r2SCAN+rVV10 predicts that a Si atom (in SiH3; bonded to 3 H, and to O of the surface) of reacted SiH4 (split into SiH3 (on O) and H (on Zn)) on clean wz-ZnO(10-10) surface (at a coverage of 0.75/nm²) (remark: other products may be lower) has a shortest bond length Si-H of 1.47 Å, a longest bond length Si-H of 1.55 Å, a bond length Si-O (to the surface) of 1.65 Å and a height above the adsorbate-free surface's top heavy atom of 1.6 Å.